DFT results

Experimentally, BeBr2 (Ibam) has a formation enthalpy of -88.4 kcal/mol (298 K). α-beryllium bromide was studied in HSE06+D3, where its E_f equals -1.09 eV atom⁻¹.

CoAl2 (Fm-3m) was studied in r²SCAN, where its E_f equals -0.19 eV atom⁻¹.

trigonal MgHf₃N (No. 164) was studied in r²SCAN, where its E_f equals -0.77 eV atom⁻¹.

Within r²SCAN, monoclinic TlSc₈Se₃S₉ (No. 8) is found to have an E_f of -2.02 eV atom⁻¹.

cubic copper thiophosphate (No. 215) was studied in r²SCAN, where its E_f equals -0.33 eV atom⁻¹.

Within HSE, tetragonal KAlSe₂ (No. 140) is found to have an E_f of -1.26 eV atom⁻¹.

Within r2SCAN+rVV10, CsBa2Sr(CN2)(N3)F4 (Cmme) is found to have an E_f of -2.15 eV atom⁻¹.

triclinic Ba₂Ca₁₃Ti₁₅Tc₂O₄₈ (No. 1) was studied in r²SCAN, where its E_f equals -3.27 eV atom⁻¹.

Within r2SCAN+rVV10, monoclinic Cd₃AsCl₃ (No. 6) is found to have an E_f of -0.90 eV atom⁻¹.

Within r2SCAN+rVV10, orthorhombic Hf₃W₅Se₁₀Cl₆F₆ (No. 38) is found to have an E_f of -1.81 eV atom⁻¹.

orthorhombic BaZr₆Pb (No. 63) was studied in GGA-PBEsol, where its E_f equals -0.11 eV atom⁻¹.

cubic ScNi₃Cu₂ (No. 198) was studied in r²SCAN, where its E_f equals -0.26 eV atom⁻¹.

Ga15Sn8IrO40 (Pm) was studied in r2SCANh, where its E_f equals -1.87 eV atom⁻¹.

trigonal BaCu₂GeSe₂S₂ (No. 152) was studied in r²SCAN, where its E_f equals -0.90 eV atom⁻¹.

monoclinic MnReO₅ (No. 14) was studied in r²SCAN, where its E_f equals -1.81 eV atom⁻¹.

Within r²SCAN, monoclinic K₃Co₁₂Ge₂As₃₄ (No. 12) is found to have an E_f of -0.30 eV atom⁻¹.